compound, system, method, lowest Γ-point phonon frequency excluding acoustic modes (imaginary reported as negative) [cm^-1]
fluorite-type CoSi₂, +2% biaxial strain parallel to (001), RPBE, 293.9